Calculated properties

r2SCAN+rVV10 run on CuInP2S6-type monolayer of CuInP2Se6, at -1% biaxial strain, uniform polarization reversal at fixed lattice, at the transition state (remark: not checked against measurements) finished: Cu-Se distance for Cu with 6 neighbors = 2.66 Å, In-Se distance for In with 6 neighbors = 2.77 Å